Computed values

transition-state theory on rev-vdW-DF2//r2SCAN+rVV10 predicts that the reaction SiHCl3(g) → SiCl3* + H* (dissociative adsorption) at facing atoms of two dimer rows (bare Si and bare Si) on clean Si(001)-(2×1) surface (2.36 nm² cell) (remark: r2SCAN+rVV10 missed its lab check on barriers; a bare dimer is flat rather than buckled in some state; a spin crossing wasn't calculated) has a lg(r/s⁻¹) per vacant site for reaction from the gas phase at 400 °C and 1 Torr of -1.5, a lg(r/s⁻¹) per vacant site for reaction from the gas phase at 600 °C and 1 Torr of -0.6, a lg(r/s⁻¹) per vacant site for reaction from the gas phase at 800 °C and 1 Torr of 0.0, a lg(r/s⁻¹) per vacant site for reaction from the gas phase at 1000 °C and 1 Torr of 0.4, a base-10 logarithm of the forward reaction rate constant (s⁻¹) from the adsorbed complex at 400 °C of 6.3 and a base-10 logarithm of the forward reaction rate constant (s⁻¹) from the adsorbed complex at 600 °C of 7.8.

DFT-r2SCAN predicts that Cu replacing Si at the coincidence interface between Si-terminated CoSi<sub>2</sub>(111) and Si-terminated 3C-SiC(111) (substituting on the most compressed Si site, one solute atom per 1.10 nm², matched at 9:13 surface cells, rotated by 13.9°, SiC strained by 1.5% and 1.5%) (remark: not checked against measurements; an idealized interface, with no sites tried inside the SiC) has an energy of the segregated solute minus that of the solute on a substitutional site in bulk CoSi<sub>2</sub> of -0.02 eV.

r2SCAN+rVV10 on rescaled r2SCAN geometries gives interstitial P in cubic CoSi<sub>2</sub> (space group #225) (most stable site, P takes a site of Co and pushes that atom out, P next to 1 Co and 8 Si, host Co displaced off the lattice sites, P taken from P2 gas) (remark: not checked against measurements) a solution energy E<sub>sol</sub> excluding zero-point energy of 0.01 eV and an energy of solution corrected for zero-point vibrations using r2SCAN frequencies of 0.04 eV.

RPBE//rev-vdW-DF2 gives HI* decomposition into H* + I* on aluminum/scandium-terminated Al<sub>3</sub>Sc(111) with 6.0 I per nm² already adsorbed (1.16 nm² cell) an intrinsic activation energy of the surface step, from the adsorbed reactant of 0.66 eV, a reverse barrier height, E<sub>b</sub>,rev, from products at infinite separation on the surface of 1.18 eV and a transition-state energy relative to the gas-phase reactant of 0.70 eV.